When V$_4$Cr$_2$N$_3$ (space group C2, No. 5) (cell parameters taken from Nb$_2$V$_4$N$_3$) is calculated with PET-OMat-S (machine-learned potential), the wavenumber of the lowest-lying optical phonon at the Brillouin zone centre (negative if imaginary) is 131.9 cm⁻¹.
We ran DFT-PBEsol on AuAsO$_2$ (space group P2$_1$/m, No. 11) and found that its direction-averaged optical dielectric constant is 8.199 and its long-wavelength refractive index n$_∞$ averaged over polarisation directions is 2.863.
When Cd$_4$MnSeTe$_4$ (space group R3m, No. 160) is calculated with DFT-HSE06 (remark: not the ground state), the ΔE$_f$ is -0.65 eV per atom.
We ran DFT-PBEsol on ordered ZnSe$_{0.6}$Te$_{0.4}$ (space group C2/m, No. 12) (cell parameters taken from Sn$_5$Se$_3$Te$_2$) and found that its computed direct band gap is 0.526 eV.
Experimentally, Bi0.5Sb1.5Te3 (alloy, R-3m) has a bulk modulus of 43.7 GPa (initial sample before powdering, 4 mass% excess Te, ultrasonic). When BiSb3Te6 (space group Pm) is calculated with rVV10, the bulk modulus is 34 GPa.
When Ba2CoIn (space group R3m) is calculated with DFT-r2SCAN, the mass density is 4.632 g cm⁻³, the nearest-neighbor distance averaged over all atoms is 3.035 angstrom, the a-axis lattice constant is 4.556 angstrom, the cell parameter along the c axis is 26.83 angstrom and the average of the 3 shortest interatomic distances from the In site is 2.630 angstrom.
When Ba$_3$Sr$_2$N$_2$S$_2$ (space group Cm, No. 8) is calculated with DD-RSH-CAM, the computed band gap is 1.84 eV.
When Cs$_4$ZnSb$_2$ (space group R$\bar{3}$m, No. 166) is calculated with DFT-PBEsol, the C13 is 5.31 GPa, the C33 is 27.52 GPa, the C44 is 2.77 GPa, the ν$_{VRH}$ is 0.316, the longitudinal wave velocity of the polycrystalline aggregate is 2.098 km s⁻¹ and the S-wave velocity of the polycrystalline material is 1.087 km s⁻¹.
When ordered Mg$_{0.75}$Zn$_{0.25}$Te (space group P$\bar{4}$3m, No. 215) (+1.5% (111) biaxial strain) is calculated with DFT-HSE06, the computed direct band gap is 2.595 eV.
When Zr$_2$Al (space group I4/mcm, No. 140) is calculated with mBEEF, the cell volume per atom is 20.8 Å^3/atom.
We ran HISS on ScPt$_3$Al$_2$ (space group P4/mmm, No. 123) (cell parameters taken from ScIr$_3$Al$_2$) and found that its computed band gap is 0.00 eV.
We ran PET-OMat-S (machine-learned potential) on VNb2CN2 (space group Amm2) and found that its wavenumber of the lowest-lying optical phonon at the Brillouin zone centre (negative if imaginary) is 231.3 cm⁻¹.